monoclinic HfO2 (P21/c), Ti on Hf's site next to interstitial O, charge +1, spin 1/2, about C1 symmetry / r2SCAN on HSE06 geometries / sum of Hf atomic spin populations: -0.02 electrons / sum of O atomic spin populations: 1.03 electrons / sum of Ti atomic spin populations: -0.01 electrons